Ag2Au3Zn3 (space group #71); DFT (r2SCAN); Fermi-level density of states g(EF) in the presence of SOC: 0.28 per eV per atom
Fr3CoH6 (space group #225); r2SCAN+SOC; r2SCAN band gap with spin-orbit coupling: 2.13 eV
titanium sesquioxide (space group #71); r2SCAN+U; principal component of the electric field gradient at the titanium site: 4.42 ×10²¹ V/m²; quadrupole asymmetry parameter for titanium: 0.26; magnitude of the Ti quadrupole coupling constant: 26.4 MHz; highest NQR transition frequency for Ti: 5.62 MHz
Rb4HgPu3S8 (space group #166); r2SCAN+rVV10; Pu magnetic moment: 4.51 Bohr magnetons
Ba2Ag7In (space group #115); DFT (r2SCAN); unscreened free-carrier plasma energy ħω_p: 4.24 eV; lowest principal unscreened plasma frequency: 3.61 eV; lowest-energy plasmon: 7.74 eV; localised surface plasmon Q factor (−ε1/ε2) for 633 nm light: 0.93; solar absorptance of an opaque sample: 30 %; daylight transmission at 10 nm thickness: 36 %
Rb2Cu2VTe4 (space group #21); hybrid DFT (HSE06); computed VBM–CBM gap: 0.5 eV
NiAs-type cobalt monoantimonide; DFT (r2SCAN); NN Co–Co separation: 2.58 Å; nearest-neighbour bond length d(Co–Sb): 2.58 Å
TiTaTe4 (space group #10); r2SCAN+rVV10; ΔHf: -0.6 eV per atom